* Ru(0001), with a quarter layer of O in hcp hollows (2×2), Si atom (bonded to 2 N and 2 C) of intact adsorbed SiMe2(NMe2)2, coverage 0.99 per nm²: r2SCAN+rVV10 bond length Si-N 1.75 Å, shortest bond length Si-C 1.86 Å, longest bond length Si-C 1.87 Å, height above the adsorbate-free surface's top heavy atom 3.2 Å